First-principles data

[r2SCAN shifted to the HSE06 gap] GdTiO3Cl in C2/m, No. 12: refractive index at 589 nm (at 41° from c) = 2.06, refractive index at 589 nm (along b) = 2.07, refractive index at 589 nm (at 25° from a) = 2.11